Formula & System & Method & Minimum Ru-Ru bond length between adsorbate and surface [Å] & Nearest surface Ru distance from adsorbate C [Å] & Nearest surface Ru distance from adsorbate O [Å] & Largest Ru-C bond length inside the adsorbate [Å] & r$_{max}$(C–C), adsorbate-internal bonds [Å] & Largest C-O bond length inside the adsorbate [Å] \\
\hline
Ru(CH3)Cp(CO)2 adsorbed on Ru(0001) precovered with 1.9 (Cp) per nm² & 1.59 nm² cell & rev-vdW-DF2 & 2.82 & 2.09 & 2.14 & 2.36 & 1.45 & 1.27 \\